Calculated properties

Within r2SCAN, TiIr7 in Fm-3m (-2% biaxial strain in the (001) plane) is found to have a mass density of 20.83 g/cm^3, a mean nearest-neighbor separation of 2.665 Å, a minimum distance from Ir to its nearest neighbors of 2.665 Å, a longest Ir bond length in the first coordination shell of 2.715 Å and a relative change in the (001) interplanar spacing of 1.626 %. Within HSE06, gallium orthovanadate in C2/m, No. 12 is found to have a mass density of 4.500 g/cm^3, a mean nearest-neighbor separation of 1.757 Å, a lattice constant a of 11.97 Å, a b-axis lattice constant of 3.598 Å, a c lattice constant of 6.631 Å and an interaxial angle β in the conventional cell of 107.3 °. ErAl2 in P6/mmm was studied in PBEsol, where its mass density equals 6.048 g/cm^3, its mean nearest-neighbor separation equals 2.795 Å, its lattice constant a equals 4.554 Å, its c lattice constant equals 3.382 Å and its mean Er-site bond distance (CN = 14) equals 3.163 Å. Experiment gives ErAl2 (Fd-3m) a density of 6.203 g/cm³ (X-ray density). TaNb2N5 in Cmc21 was studied in r2SCAN, where its mass density equals 7.071 g/cm^3, its mean nearest-neighbor separation equals 1.992 Å, its lattice constant a equals 3.867 Å, its b-axis lattice constant equals 10.29 Å, its c lattice constant equals 10.31 Å and its Ta–neighbour distance averaged over the 6 closest atoms equals 2.086 Å. MgZn3S2Te2 in R3m was studied in r2SCAN, where its mass density equals 4.491 g/cm^3, its mean nearest-neighbor separation equals 2.458 Å, its lattice constant a equals 4.109 Å, its c lattice constant equals 40.94 Å and its mean Mg-site bond distance (CN = 4) equals 2.706 Å. PtTeF2 in P21/m, No. 11 was studied in r2SCAN+rVV10, where its mass density equals 8.736 g/cm^3, its mean nearest-neighbor separation equals 2.163 Å, its lattice constant a equals 5.854 Å, its b-axis lattice constant equals 3.591 Å, its c lattice constant equals 7.016 Å and its interaxial angle β in the conventional cell equals 111.6 °. LaAlSn2 in P-3m1 was studied in PBEsol, where its mass density equals 6.137 g/cm^3, its mean nearest-neighbor separation equals 2.908 Å, its lattice constant a equals 4.803 Å, its c lattice constant equals 10.93 Å and its mean first-shell distance at the Sn site equals 2.797 Å. Within r2SCAN, Mo5Ti2Ta in I4/mmm, No. 139 is found to have a mass density of 9.894 g/cm^3, a mean nearest-neighbor separation of 2.742 Å, a lattice constant a of 6.338 Å, a c lattice constant of 6.320 Å and a mean Ti-site bond distance (CN = 8) of 2.742 Å.